Calculations on a W atom (in Cl4W; bonded to 4 Cl, and to N of the surface) of the adsorbed product of the step N-H* + WCl5 → N-WCl4* + HCl on NH₂- and NH-covered beta-phase Si₃N₄(0001) (6.0 and 6.0 per nm², respectively) (at a coverage of 0.67/nm²) with r²SCAN ΔSCF on r²SCAN+rVV10 geometries (remark: not checked against measurements; the product may have lower forms; about the mean of a spin-split line; less sure for a transition metal in a compound) yield a W 4f7/2 BE shift from W with 6 bonded F neighbors in WF₆ vapor of -8.51 eV, an initial-state part of BE(W 4f7/2) − BE(4f7/2 of W bonded to 6 F in WF₆ gas) of -6.26 eV and a final-state term of ΔBE(W 4f7/2) vs. gas-phase WF₆ (reference W bonded to 6 F) of -2.25 eV.
Calculations on an O vacancy (charge +1; the missing O was bonded to 3 Ga; nearest metals Ga at 1.7 Å, Ga at 1.9 Å, Ga at 2.5 Å, Ga at 3.0 Å and Ga at 3.5 Å) in Ga₂O₃ in the amorphous phase with hybrid DFT (HSE06) (remark: not checked against measurements; a learned potential made the glass) yield an energy above the average of the two neighbouring charge states (positive values indicate a form that is never stable) of 0.75 eV.
With r²SCAN with semicore states, we obtain for an In atom (bonded to 5 O at 2.02 to 2.49 Å) in In₂O₃ in the amorphous phase (pristine, quenched model 2) (remark: such values missed their lab check, which had only other elements; a learned potential made the glass) a QCC C_Q for In-115 of -273 MHz.
With ωB97M-V/C-PCM//B3LYP-D4, we obtain for peracetic acid oxidation of the Ge-H bond of the germanium model cluster GeH₂(GeH₃)-H in water (extra explicit H2O: 3, etchant: 1 mol/L, mechanism: one-step oxidation) (remark: this method missed its lab check; B3LYP-D4 and ωB97M-V disagree, so the saddle may be misplaced; probably too high, as this functional overestimates saddles with a long O-O bond; ωB97M-V's barriers for Ge and SiGe are far above those from measured etch rates) a Gibbs energy of activation at 25 °C taken as the largest increase from the reactants or any preceding minimum of 145.7 kJ mol⁻¹ and a log10 of the Eyring rate constant per bond (s⁻¹) at 25 °C and 1 M etchant of -12.7.
Calculations on the reaction Si-H* + SiMe3Cl → Si-SiMe3* + HCl (ligand exchange on a hydrogen-ended surface) on silicon (100)-(2×1) surface, dimer dangling bonds each saturated by one H (lateral cell area of 1.18 nm²) with transition-state theory on RPBE//r²SCAN+rVV10 (remark: not checked against measurements) yield a log₁₀ of the rate of crossing the barrier from the gas, per free site, in s⁻¹, at p = 1 Torr and T = 100 °C of -34.2, a log₁₀ of the rate of crossing the barrier from the gas, per free site, in s⁻¹, at p = 1 Torr and T = 200 °C of -26.7, a log₁₀ of the rate of crossing the barrier from the gas, per free site, in s⁻¹, at p = 1 Torr and T = 300 °C of -21.8 and a log₁₀ of the rate of crossing the barrier from the gas, per free site, in s⁻¹, at p = 1 Torr and T = 400 °C of -18.3.
With harmonic transition-state theory on r²SCAN+rVV10//rev-vdW-DF2, we obtain for c-[C(CC)CCCHCHCH]* → CCHCHCHC(C)CC* on Mo(321) (remark: the same calculation in rev-vdW-DF2 missed its lab check on barriers) a 200 °C forward rate constant, log10(k/s⁻¹) of 5.1, a 300 °C forward rate constant, log10(k/s⁻¹) of 6.6, a 400 °C forward rate constant, log10(k/s⁻¹) of 7.7 and a lg(k_rev/s⁻¹) at 300 °C of 6.1.
Calculations on CH3CH2I adsorbed on Ir(111) with rev-vdW-DF2 yield a d_min(I–Ir), adsorbate I to surface Ir of 2.70 Å, a r(C–H) within the adsorbate of 1.10 Å, a carbon–carbon bond length in the adsorbate of 1.50 Å and a r(C–I) within the adsorbate of 2.27 Å.
With DD-RSH-CAM, we obtain for substitutional Mo (MoC) in diamond (C) a shortest Mo–C bond length, q = -1 of 1.84 Å and an off-centre displacement of the Mo atom at charge -1 of 0.00 Å.
With r²SCAN+rVV10, we obtain for the band of the antisymmetric deformation of CH3 bonded to O (4 modes per cell) at the reacting site after the step O-H* + Si(nPr)(OMe)3 → O-Si(nPr)(OMe)2* + MeOH on a-SiO₂ surface at a coverage of 4.1 OH/nm² (A_cell = 1.5 nm²) (remark: such values missed their lab check in r2SCAN+rVV10; one small patch, and a learned potential made the glass; the product may have lower forms) a lowest harmonic normal-mode frequency within the band of 1484 1/cm and a harmonic wavenumber of the highest mode in the band of 1500 1/cm.
Calculations on the dissociation of adsorbed CCHCHCHCCH₂CH₂CO into adsorbed CCHCHCHCCHCH₂CO and H on Rh(211) with optB88-vdW//rev-vdW-DF2 (remark: not checked against measurements) yield a reaction energy E_rxn, non-interacting separate adsorbates of -0.37 eV.
Calculations on the reaction [C2H3O2]* + HfCl4 → Cl* + [C2H3O2]HfCl3 at a full inhibitor layer of acetic acid (bound by AcOH + OH* → C2H3O2* + H2O; 3.4 per nm²), less one molecule per cell, on a-WO₃ surface (4.1 OH nm⁻²) representing the native oxide of tungsten (slab cell with a surface area of 1.46 nm²) with HSE06-D3(BJ)//r²SCAN+rVV10 (remark: not checked against measurements; a structure isn't fully relaxed; from a constrained structure, not a true saddle; one patch of a glass that a learned potential made) yield a reaction barrier from the adsorbed state of 1.43 eV.
With hybrid DFT (HSE06), we obtain for missing O atom near the interface of amorphous Al₂O₃ with amorphous InGaZn₄O₇ (1.0 Å into the amorphous InGaZn4O7 from interface 1, total charge +2, reaction: H in the O vacancy + H on a nearby anion → the vacancy + H2) (remark: one path at one site in one model; not checked against measurements) a forward energy barrier of 0.91 eV, a reverse energy barrier of 0.60 eV and an EFS − EIS of 0.31 eV.
With RPBE, we obtain for a single Co adatom on one layer of pseudomorphic Au on Ru(0001) (remark: the same calculation in r2SCAN+rVV10 missed its lab check on metal adatoms; the added element's arrangement is assumed) an adatom adsorption energy E_ads (gas-phase atom as zero, negative if bound) of -2.103 eV.
Calculations on H interstitial in amorphous In-Ga-Zn-O (In:Ga:Zn = 1:3:2) (168-atom model no. 6) with HSE06 (relaxed in HSE06) + transition-state theory with r²SCAN prefactors (remark: a learned potential made the glass; the activation energy is too high, to judge by measurements) yield an activation energy for defect diffusion (charge +1, 100–400 °C) of 1.14 eV and a log10 D0 (cm²/s), q = +1, 100–400 °C of -0.6.
With DFT (PBEsol), we obtain for θ-CuAl₂ (remark: not checked against measurements) a (ħω_p,a)² of 73.1 eV² and a square of the intraband plasma energy along the c axis of 84.2 eV².
Calculations on an O atom (bonded to 1 In, 1 Ga and 2 Zn; 3.31 Å from the defect) at an O vacancy holding one H (charge +1; as H on metal; the missing O was bonded to 1 In and 2 Ga; nearest metals In at 2.0 Å, Ga at 2.7 Å, Ga at 2.9 Å, Zn at 3.2 Å and Zn at 3.3 Å) in low-density amorphous InGaZnO₄ (4.75 g/cm³) with HSE06 on r²SCAN geometries (remark: such values missed their lab check; a learned potential made the glass; includes a lasting rearrangement of the glass) yield a ¹⁷O quadrupole coupling constant (C_Q) of -2.32 MHz.
Calculations on interstitial F (Fᵢ) in cubic intermetallic AuAl₂ (Fm3̄m) (at 1 bar F₂, assuming no compound formation) with r²SCAN+rVV10 on rescaled r²SCAN geometries (remark: not checked against measurements; beyond the dilute limit, so only a formal value) yield a log₁₀ solubility of F (F/host atomic ratio) at 100 °C of 23.7, a log₁₀ solubility of F (F/host atomic ratio) at 400 °C of 11.8 and a log₁₀ solubility of F (F/host atomic ratio) at 800 °C of 6.3.
Calculations on the gas-phase reaction MoOF4 + HOSiH2OSiH2OH → MoO(OSiH2OSiH2OH)F3 + HF (path: proton relay through the neighboring OH; second reactant: a molecular model of a pair of neighbouring silanols; surface modeled: silica) with ωB97M-V//ωB97X-D3(BJ) (remark: not checked against measurements; the direct proton transfer may be lower) yield a Δ‡H at 298 K (singlet PES, referenced to separated reactants) of -9.8 kJ mol⁻¹.
Calculations on the gas-phase reaction RhCp(CO)(N2) → RhCp(CO) + N2 with a collision-limit estimate on ωB97M(2)//PBE0-D3(BJ) (remark: not checked against measurements; a ground state's spin is unsure) yield a log10 k∞ (s⁻¹), upper bound, 200 °C of 5.1, a log10 k∞ (s⁻¹), upper bound, 300 °C of 7.2 and a log10 k∞ (s⁻¹), upper bound, 400 °C of 8.8.
With LAK on r²SCAN geometries, we obtain for an In atom (with a share of the trapped electrons; neighbours O at 2.08, 2.13, 2.20 and 2.26 Å; nearest metal In at 2.82 Å; 4.81 Å from the defect) at an O vacancy holding one H (charge -1; as H on metal; the missing O was bonded to 1 In and 2 Zn; nearest metals Zn at 1.8 Å, Zn at 2.0 Å, In at 2.2 Å, In at 3.2 Å and Zn at 3.3 Å) in amorphous oxide of In and Zn in the atomic ratio 1:2 (remark: such values missed their lab check, which had only other elements; a learned potential made the glass; it may ionize in a larger cell; metals trap two of the electrons, and in HSE06 such forms are almost never as stable as charge +1) a QCC C_Q for In-115 of 243 MHz and an EFG asymmetry parameter η of 0.75.
Calculations on an O atom (bonded to 3 Zn; 3.03 Å from the defect) at interstitial H (charge -1; as H on metal; nearest metals Zn at 1.7 Å, Zn at 1.8 Å, Ga at 2.2 Å, Zn at 2.9 Å and Zn at 3.1 Å) in non-crystalline In–Ga–Zn oxide with [In]:[Ga]:[Zn] = 1:1:2 with DFT (r2SCAN) (remark: not checked against measurements; a learned potential made the glass; usually not the lowest form at this charge; includes a lasting rearrangement of the glass; without the cell's charged background, about 0.2 eV higher per unit of positive charge; with the core hole its sign may differ) yield an initial-state oxygen 1s core-electron binding energy minus its mean value in the film without defects of -0.64 eV and an initial-state O 1s core-level binding energy shift relative to the same atom in the defect-free structure of 0.03 eV.
With LAK on r²SCAN geometries, we obtain for an O atom (bonded to 4 In; 3.80 Å from the defect) at an O vacancy holding one H (charge +1; as H on metal; the missing O was bonded to 4 In; nearest metals In at 2.2 Å, In at 2.3 Å, In at 2.5 Å, In at 2.7 Å and Zn at 2.9 Å) in amorphous oxide of In and Zn in the atomic ratio 5:1 (remark: such values missed their lab check; a learned potential made the glass) a ¹⁷O quadrupole coupling constant (C_Q) of -2.06 MHz.
With r²SCAN+rVV10, we obtain for zinc blende Al0.75Sc0.25N with B on 4.17% of the cation sites (stress-free, one quasi-random Al34Sc12B2N48 cell) an effective coordination number of N of 3.7 and an average length of bonds to N of 1.908 Å.
Calculations on gaseous Ir(allyl)(CO) (name: (allyl)(carbonyl)iridium) with binary-encounter-Bethe (BEB) theory on Hartree-Fock orbitals with an ωB97M-V threshold (remark: not checked against measurements; Hartree-Fock's electronic state may differ from DFT's) yield an electron collisional ionisation rate coefficient in a Maxwellian plasma with kT_e = 2 eV of 9.1e-16 m³/s, an electron collisional ionisation rate coefficient in a Maxwellian plasma with kT_e = 3 eV of 5.4e-15 m³/s, an electron collisional ionisation rate coefficient in a Maxwellian plasma with kT_e = 5 eV of 2.8e-14 m³/s and an electron collisional ionisation rate coefficient in a Maxwellian plasma with kT_e = 10 eV of 1.3e-13 m³/s.
Calculations on a vacant Hf site (VHf) in monoclinic HfO₂ (P2₁/c) (total spin moment of 0 μB in the -2 charge state and 1 μB in the -3 charge state, with a metastable structure in the -2 charge state) with DFT (r2SCAN) (remark: one charge is never the lowest (negative U); from an extrapolated curve; such values missed their lab check) yield an E(q = -2, Req of q = -3) − E(q = -2, Req of q = -2) of 2.37 eV.
Calculations on an adlayer of atomic Si on Mo/Si-terminated tetragonal MoSi2(110) (lateral cell area: 1.25 nm²) with RPBE//rev-vdW-DF2 (remark: not checked against measurements; at best metastable in rev-vdW-DF2) yield an average formation energy per adsorbate at a coverage of 15.2 nm⁻², relative to gas-phase SiH₄ and H₂ of -0.06 eV, an average formation energy per adsorbate at a coverage of 16.0 nm⁻², relative to gas-phase SiH₄ and H₂ of -0.02 eV and an average formation energy per adsorbate at a coverage of 16.8 nm⁻², relative to gas-phase SiH₄ and H₂ of 0.06 eV.
With r²SCAN with a full core hole, we obtain for an O atom (neighbours Ga at 1.88 Å (which has 4 O), Zn at 1.94 Å (4 O), Zn at 2.14 Å (4 O), Zn at 2.20 Å (4 O)) in non-crystalline In–Ga–Zn oxide with [In]:[Ga]:[Zn] = 2:1:1 (defect-free quenched configuration #4, spectral broadening 1 eV, measured ZnO peak used as the energy calibration standard) (remark: such values missed their lab check; a learned potential made the glass) an oxygen K-edge XAS onset (0.25 Mb cross-section threshold) of 532.08 eV, a centre of gravity of the oxygen K-edge X-ray absorption spectrum over 528–548 eV of 538.55 eV, a location of the 1st of 3 maxima in the O K-edge absorption cross-section of 534.3 eV, an O K-edge XAS peak position (peak 2 of 3) of 538.9 eV and an energy position of peak 3 of 3 in the O K-edge absorption spectrum of 543.2 eV.
Calculations on a surface Cu atom (bonded to 9 Cu, and to Si of the adsorbate; 0.1 Å above the adsorbate-free surface's top heavy atom; one of 2 alike) beside the adsorbed product of the step SiMe3(NMe2) → SiMe3* + NMe2* on bare Cu(111) (coverage 1.14 per nm²) with r²SCAN on r²SCAN+rVV10 geometries (remark: the product may have lower forms) yield a Bader charge on Cu in the ground state of 0.00 e, a Bader charge of Cu with the core hole (hole charge included) of 0.50 e and a highest minus lowest initial-state Cu 2p3/2 core-level shift (CLS) among like atoms of 0.22 eV.
Calculations on substitutional Be on the C site (BeC) in 4H-SiC (P6₃mc) (4H, C k site, +4 charge state, off-center Be, resembling a vacancy–interstitial pair, free-carrier scattering neglected, defect concentration 1×10²⁰ cm⁻³) with r²SCAN + T-matrix and Boltzmann transport (remark: this method missed its lab check on dopants that give free carriers; the defect's scattering is probably a little low) yield a mean defect scattering rate of 2 THz phonons of 0.28 ns⁻¹, a mean defect scattering rate of 3 THz phonons of 2.0 ns⁻¹, a mean defect scattering rate of 4 THz phonons of 19 ns⁻¹, a mean defect scattering rate of 6 THz phonons of 190 ns⁻¹, a mean defect scattering rate of 8 THz phonons of 130 ns⁻¹ and a mean defect scattering rate of 12 THz phonons of 160 ns⁻¹.
With r²SCAN+rVV10, we obtain for Y on Mo's site beside a vacancy of S in free-standing monolayer 2H-MoS2 (remark: not checked against measurements) a binding energy of the complex (neutral defects, positive if bound) of 0.74 eV.
Calculations on a bilayer of α-In2Se3 (fourfold side up) on α-In2Se3 (fourfold side down) midway between AbBcA BcAaB and AbBcA CaBbC stacking (anion positions in capital letters, lowest atomic plane first) with r²SCAN+rVV10 (remark: not checked against measurements) yield an energy relative to AbBcA BcAaB stacking of 24.39 meV per unit cell and a van der Waals gap (distance between facing atomic planes) of 3.214 Å.
With DFT-LDA, we obtain for a perovskite cell of 8 SrTiO₃ units with 7 of its titanium atoms replaced by zirconium (unstressed P1̄ structure, one quasi-random configuration, a ≤ b ≤ c in pseudocubic notation) (remark: not checked against measurements) a cell parameter a of 4.025 Å, a lattice parameter b of 4.032 Å, a cell parameter along the c axis of 4.036 Å, a V per formula unit of 65.51 Å3, an average bond angle at the anions bridging octahedra of 155.7 degrees and a maximum lattice angle deviation from 90° of 0.4 degrees.